First-principles data

| crystal | symmetry | functional | result |
|---|---|---|---|
| Ti3Fe2Sn3 | P-62m | r2SCAN | first-neighbor distance r(Ti–Fe) 2.67 Å; first-neighbor distance r(Fe–Sn) 2.68 Å |
| ZnCoGeO4 | P4122 | r²SCAN+U | first-neighbor distance r(Ge–O) 1.87 Å; first-neighbor distance r(Zn–O) 1.97 Å; first-neighbor distance r(Co–O) 2.06 Å |
| triclinic FrNp2O6 | P-1 | r²SCAN+U | first-neighbor distance r(Np–O) 1.93 Å; first-neighbor distance r(Fr–O) 3.45 Å |
| orthorhombic KRhPu2S4 | Cmcm | r2SCAN | first-neighbor distance r(Rh–S) 2.32 Å; first-neighbor distance r(Pu–S) 2.74 Å; first-neighbor distance r(K–S) 3.15 Å |
| orthorhombic ZrPd6In5 | Immm | r2SCAN | first-neighbor distance r(Pd–In) 2.78 Å; first-neighbor distance r(Zr–Pd) 2.81 Å |
| Y5Ag2In4 | Pbam | r2SCAN | first-neighbor distance r(Ag–In) 2.95 Å; first-neighbor distance r(Y–Ag) 2.97 Å; first-neighbor distance r(Y–In) 3.26 Å |
| Cs(NH3)NH2 | Pnma | r2SCAN | first-neighbor distance r(N–H) 1.02 Å; first-neighbor distance r(Cs–N) 3.02 Å |
| rhombohedral Cs3La3PuO8 | R-3m | r2SCAN | first-neighbor distance r(Pu–O) 2.27 Å; first-neighbor distance r(La–O) 2.43 Å; first-neighbor distance r(Cs–O) 3.15 Å |
| orthorhombic AgCu4F7 | Imm2 | r²SCAN+U | first-neighbor distance r(Cu–F) 1.85 Å; first-neighbor distance r(Ag–F) 2.49 Å |
| Y2CrNiSi2C | Cm | r2SCAN | first-neighbor distance r(Cr–C) 1.78 Å; first-neighbor distance r(Ni–C) 1.89 Å; first-neighbor distance r(Ni–Si) 2.33 Å; first-neighbor distance r(Cr–Si) 2.39 Å; first-neighbor distance r(Y–C) 2.56 Å |
| monoclinic BaVF7 | P2_1/m | r2SCAN | first-neighbor distance r(V–F) 1.78 Å; first-neighbor distance r(Ba–F) 2.68 Å |
| monoclinic C3H6N6O | P2_1/c | r²SCAN+rVV10 | first-neighbor distance r(C–H) 1.08 Å; first-neighbor distance r(O–N) 1.22 Å; N–N nearest-neighbor distance 1.29 Å; first-neighbor distance r(C–N) 1.32 Å |